At the DFT (LDA) level, P21/c ZrO$_{2}$ with N and Cl substituting for 3.12% and 3.12% of the anions respectively (Zr$_{32}$O$_{60}$N$_{2}$Cl$_{2}$ cell at its equilibrium lattice parameters) shows an orientationally averaged static dielectric constant, clamped cell of 20.0, a minimum principal static dielectric constant (clamped, constant strain) of 16.6, an ε$_{2}$^S (static, ε$_{1}$^S ≤ ε$_{2}$^S ≤ ε$_{3}$^S, principal values) of 20.8 and a highest principal component of the static clamped-strain permittivity of 22.6.
At the RPBE//rev-vdW-DF2 level, NH$_{3}$* → NH$_{2}$* + H* on Ru(10-15) with 1.2 2,3-dimethylbutadiene molecules per nm² preadsorbed (1.69 nm² cell, dmbd: 2,3-dimethylbutadiene) (remark: any barrier to entering the layer is left out) shows a TS energy vs. gas-phase reactant of 0.15 eV.